First-principles data

When F-43m ZnSe(100) on I-42d ZnSnP2(100), fit 2 is calculated with r2SCAN+rVV10 with dielectric-dependent hybrid r2SCAN band edges (remark: not checked against measurements), the valence band step from ZnSnP₂ to ZnSe is -0.44 eV and the conduction band step from ZnSnP₂ to ZnSe is 0.53 eV.

We ran r2SCAN+rVV10 on WP₂(010) [Cmc2₁] on top of Na₃Sb(101̄1) [P6₃/mmc] and found that its shortest distance across the interface is 2.62 angstrom and its interface dipole (ID) is 2.55 eV.

We ran HSE06 on CuBr(110) [F4̄3m] deposited on InGaP₂(100) [P4̄m2] [zincblende (110)], coincidence cell 3 (remark: this method missed its lab check) and found that its valence band step from InGaP₂ to CuBr is 0.45 eV and its conduction band step from InGaP₂ to CuBr is 0.83 eV.

When LaAlO₃(112̄0) [R3̄c] contacted by LiGa(110) [Fd3̄m] is calculated with r2SCAN+rVV10 with HSE06 band edges (remark: this method failed a lab check: a barrier's change between two metals on one substrate), the electron injection barrier is 0.88 eV and the hole injection barrier is 4.37 eV.